{"formula": "cubic yttria", "case": "Si incorporated on the Y sublattice paired with Si incorporated on the Y sublattice (Si_Y–Si_Y), charge +1, spin 1/2, on the Y site with 6 O at a mean 2.28 Å and the Y site with 6 O at a mean 2.28 Å, about C1 symmetry, nucleus: Y with 6 O at 2.25 to 2.81 Å, 3.82 Å from the atom with the most spin", "xc": "DD-PBE0 on HSE06 geometries", "remark": "hardly checked against measurements for such a metal; this charge is never the stable one; the orbital term is left out, and may be large; the isotropic part lacks core polarization", "A_iso(⁸⁹Y) [MHz]": -66.3, "⁸⁹Y dipolar hyperfine coupling constant T (A∥ = A_iso + 2T) [MHz]": -5.36}